DFT results

PBEsol gives iron at the aluminum position (next to 4 Ir, 1 Ni and 3 Ru) in RuIr2NiAl4 (space group R-3m, #166) (3.57% Fe doping) a M_tot per cell of 3.305 μB and a max. atomic spin moment ms of 2.904 μB.

PBE predicts that mercury at the gold position in RbAu (space group Pm-3m, #221) (1-in-16 replacement) (remark: doubtful) has a M_tot per cell of 0.236 μB and a max. atomic spin moment ms of 0.025 μB.

r²SCANh predicts that a neutral antimony-on-selenium antisite defect (6-fold site) in BiSb3Se2Te4 (space group Cm, #8) (30-atom simulation cell) (remark: doubtful) has a M_tot per cell of 0.000 μB and a max. atomic spin moment ms of 0.000 μB.

r2SCAN gives nickel at the lithium position (site 1 of 2) in Li2TaNbO6 (space group R3, #146) (1-in-8 replacement) a M_tot per cell of 1 μB and a max. atomic spin moment ms of 1.456 μB.

vdW-DF-C09 gives chlorine at the sulfur position in Ga4TeSe2S (space group R3m, #160) (1-in-4 replacement) (remark: doubtful: the moment doesn't fit the electron count, so bands are partly filled on this k-mesh) a M_tot per cell of 0.704 μB and a max. atomic spin moment ms of 0.112 μB.

PBE gives a neutral Sc vacancy in zinc-blende ScN (space group F-43m) (32-atom cell) (remark: doubtful) a M_tot per cell of 3 μB.

LDA predicts that antimony at the mercury position (site 2 of 3) in HgZnS2 (space group P3m1, #156) (1-in-9 replacement) (remark: doubtful) has a M_tot per cell of 0.209 μB and a max. atomic spin moment ms of 0.052 μB.

vdW-DF-cx predicts that a neutral carbon monovacancy (6-fold site) in rhombohedral Al4C3 (biaxially strained by -1.5% in the (0001) plane, cell of 28 atoms) (remark: doubtful) has a M_tot per cell of 0.482 μB and a max. atomic spin moment ms of 0.054 μB.

LDA gives a neutral tantalum monovacancy in Ta2O5 (space group Cmmm, #65) (28-atom simulation cell) (remark: doubtful: the moment doesn't fit the electron count, so bands are partly filled on this k-mesh) a M_tot per cell of 1.892 μB and a max. atomic spin moment ms of 0.967 μB.

PBE predicts that aluminum at the silicon position (site 1 of 2) in ScSi2TaO8 (space group I-4m2, #119) (25% Al doping) has a M_tot per cell of 0.993 μB and a max. atomic spin moment ms of 0.136 μB.

PBE predicts that zirconium at the yttrium position in LaYAl2O6 (space group R32, #155) (1-in-4 replacement) has a M_tot per cell of 1 μB and a max. atomic spin moment ms of 0.401 μB.

r2SCAN gives Sn substituting for I in LiIO3 (space group P3) (1 in 6) a M_tot per cell of 1 μB and a max. atomic spin moment ms of 0.184 μB.